Simulation summary

* Y$_8$GeAs$_4$S$_3$ (R$\bar{3}$m), Sb$_\text{As}$ center (site 2 of 2), 1 in 8: r2SCAN lattice constant a 8.147 Å, lattice constant c 19.91 Å, mean distance from the doped site to its 6 nearest neighbours 2.965 Å, change in volume per atom 1.309 %
* Ge11Si (C2), P substituting for Ge (site 4 of 8), 1 in 33: r2SCAN lattice constant a 5.661 Å, lattice constant b 16.96 Å, lattice constant c 5.659 Å, mean distance from the doped site to its 4 nearest neighbours 2.425 Å, change in volume per atom 0.419 %